Calculated properties

## α-cristobalite SiO2(101) with 4.9 single silanols per nm², band of the Si-O stretch of OH bonded to Hf and Si (one mode per cell) at the reacting site before the step O-HfCl3* + H2S → O-HfCl2(SH)* + HCl (earlier: HfCl4 binds at O-H and loses Cl as HCl), 1.6 nm² cell
DFT (PBEsol) results
remark: not checked against measurements; less sure, as it couples to atoms that were held
I$_{IR}$ per cell (E ⊥ surface): 47 km/mol